Q: What does r²SCAN+rVV10 give for a bilayer with Mo₀.₇₅W₀.₂₅S₂ on top of MoS₂?
A: The binding energy is 17.7 meV/Å², the spacing is 3.40 Å and the interface dipole is 0.00284 eV.

Q: What does r²SCAN+rVV10 give for a bilayer with CaI₂ on top of WSe₂?
A: The binding energy is 11.3 meV/Å², the spacing is 3.69 Å and the interface dipole is -0.0746 eV.